According to r²SCAN with a full core hole, an O atom (neighbours Ga at 1.86 Å (which has 4 O), Ga at 1.92 Å (5 O), Zn at 2.20 Å (5 O), In at 2.22 Å (6 O)) in non-crystalline InGaZnO4 (defect-free, melt-quenched sample 3, broadened by 1 eV, energy scale aligned to the experimental peak of ZnO) (remark: not checked against measurements; a learned potential made the glass) has an oxygen K-edge photoabsorption cross section at peak 1 of 3 of 1.44 Mb, a maximum cross-section σ_max of O K-edge absorption peak 2 of 3 of 0.95 Mb and a maximum cross-section of the 3rd of 3 peaks in the O K-edge absorption spectrum of 0.44 Mb.